MoZrN2 (space group P-6m2)
functional: SevenNet-0 (machine-learned potential)
frequency of the lowest Γ-point optical mode (negative values denote imaginary frequencies): 127.9 1/cm